First-principles data

crystalline Zr3WN4 on a-Al2O3, with 7 O/nm² at the interface by r2SCAN (remark: a learned potential made the glass) => metal work function after separation from the dielectric 4.680 eV
MoPt on amorphous Al2O3 by r2SCAN (remark: a learned potential made the glass) => metal work function after separation from the dielectric 4.452 eV, unrelaxed W_sep 1.811 J/m²
crystalline V3Ti on amorphous ZrO2 by r2SCAN (remark: a learned potential made the glass) => metal work function after separation from the dielectric 4.387 eV, unrelaxed W_sep 4.530 J/m²
Al3Zr on a-HfO2 by r2SCAN (remark: a learned potential made the glass) => metal work function after separation from the dielectric 4.109 eV, unrelaxed W_sep 1.893 J/m²
Ca3Ni on a-ZrO2 by r2SCAN (remark: a learned potential made the glass) => metal work function after separation from the dielectric 2.858 eV
largely disordered LaNb on a-ZrO2, with 4.5 O/nm² at the interface by r2SCAN (remark: a learned potential made the glass) => metal work function after separation from the dielectric 2.861 eV
Sb3Ir on a-HfO2 by r2SCAN (remark: a learned potential made the glass) => metal work function after separation from the dielectric 4.520 eV, unrelaxed W_sep 0.276 J/m²
crystalline Pt3Mo on a-Al2O3, with 4.5 O/nm² at the interface by r2SCAN (remark: a learned potential made the glass) => metal work function after separation from the dielectric 6.005 eV, unrelaxed W_sep 2.101 J/m²
crystalline Rh on a-HfSiO4 by r2SCAN (remark: a learned potential made the glass) => metal work function after separation from the dielectric 5.107 eV, unrelaxed W_sep 0.931 J/m²
crystalline Hf3ScN4 on a-Al2O3 by r2SCAN (remark: a learned potential made the glass) => metal work function after separation from the dielectric 2.441 eV, unrelaxed W_sep 2.072 J/m²
Co3Fe on a-ZrO2 by r2SCAN (remark: a learned potential made the glass) => metal work function after separation from the dielectric 4.289 eV, unrelaxed W_sep 2.023 J/m²
crystalline Nb3Mo on a-HfO2, with 4.5 O/nm² at the interface by r2SCAN (remark: a learned potential made the glass) => metal work function after separation from the dielectric 4.869 eV, unrelaxed W_sep 3.166 J/m²
largely disordered NbTl on amorphous ZrO2 with 2 O/nm² between them by r2SCAN (remark: a learned potential made the glass) => metal work function after separation from the dielectric 4.270 eV, unrelaxed W_sep 2.338 J/m²
crystalline TaTc on a-HfO2, with 4.5 O/nm² at the interface by r2SCAN (remark: a learned potential made the glass) => metal work function after separation from the dielectric 4.742 eV, unrelaxed W_sep 3.022 J/m²
crystalline Mo3Ru on amorphous HfO2 with 4.5 O/nm² between them by r2SCAN (remark: a learned potential made the glass) => metal work function after separation from the dielectric 5.378 eV, unrelaxed W_sep 2.896 J/m²
largely disordered CaZr on amorphous HfO2 by r2SCAN (remark: a learned potential made the glass) => metal work function after separation from the dielectric 2.916 eV, unrelaxed W_sep 3.817 J/m²
crystalline W3HfN4 on amorphous HfO2 with 7 O/nm² between them by r2SCAN (remark: a learned potential made the glass) => metal work function after separation from the dielectric 5.823 eV
Re3Y on a-HfO2 by r2SCAN (remark: a learned potential made the glass) => metal work function after separation from the dielectric 3.006 eV, unrelaxed W_sep 3.345 J/m²
crystalline NiRu on a-HfSiO4, with 2 O/nm² at the interface by r2SCAN (remark: a learned potential made the glass) => metal work function after separation from the dielectric 5.352 eV, unrelaxed W_sep 0.995 J/m²
Ta3Sr on a-ZrO2 by r2SCAN (remark: a learned potential made the glass) => metal work function after separation from the dielectric 2.705 eV, unrelaxed W_sep 2.991 J/m²
crystalline AuNi on a-HfO2, with 7 O/nm² at the interface by r2SCAN (remark: a learned potential made the glass) => metal work function after separation from the dielectric 6.118 eV, unrelaxed W_sep 2.440 J/m²
Tl3Mg on a-HfO2 by r2SCAN (remark: a learned potential made the glass) => metal work function after separation from the dielectric 3.537 eV, unrelaxed W_sep 0.980 J/m²
Pt3Sb on amorphous Al2O3 by r2SCAN (remark: a learned potential made the glass) => metal work function after separation from the dielectric 4.702 eV, unrelaxed W_sep 0.347 J/m²
Ba3Nb on a-Al2O3 by r2SCAN (remark: a learned potential made the glass) => metal work function after separation from the dielectric 2.283 eV
crystalline Ru on a-HfO2 by r2SCAN (remark: a learned potential made the glass) => metal work function after separation from the dielectric 4.980 eV, unrelaxed W_sep 1.394 J/m²
crystalline Zn3Ru on amorphous HfSiO4 with 4.5 O/nm² between them by r2SCAN (remark: a learned potential made the glass) => metal work function after separation from the dielectric 4.652 eV, unrelaxed W_sep 1.953 J/m²
crystalline ZrC on a-HfSiO4, with 4.5 O/nm² at the interface by r2SCAN (remark: a learned potential made the glass) => metal work function after separation from the dielectric 4.463 eV
Nb3La on a-HfO2 by r2SCAN (remark: a learned potential made the glass) => metal work function after separation from the dielectric 2.803 eV, unrelaxed W_sep 2.912 J/m²
crystalline Ru3Re on a-Al2O3 by r2SCAN (remark: a learned potential made the glass) => metal work function after separation from the dielectric 4.964 eV, unrelaxed W_sep 1.402 J/m²
crystalline W3Cr on a-HfO2, with 7 O/nm² at the interface by r2SCAN (remark: a learned potential made the glass) => metal work function after separation from the dielectric 5.588 eV, unrelaxed W_sep 2.577 J/m²
crystalline ScZrN2 on amorphous Al2O3 with 2 O/nm² between them by r2SCAN (remark: a learned potential made the glass) => metal work function after separation from the dielectric 4.674 eV, unrelaxed W_sep 3.540 J/m²
Ir3Mo on amorphous HfO2 by r2SCAN (remark: a learned potential made the glass) => metal work function after separation from the dielectric 4.597 eV, unrelaxed W_sep 2.654 J/m²